Computed values

Q: What does hybrid DFT (HSE06) give for an Al–Y defect pair (Al_La–Y_La) in hexagonal La2O3 (charge +1, spin 1/2, about C1 symmetry, nucleus: La with 7 O at 2.34 to 2.84 Å, 4.62 Å from the atom with the most spin) (remark: a lower, rearranged state exists; the isotropic part lacks core polarization)?
A: The isotropic part of the ¹³⁹La hyperfine tensor is 20.4 MHz and the axial component T of the ¹³⁹La A-tensor (A∥ = a_iso + 2T) is 4.91 MHz.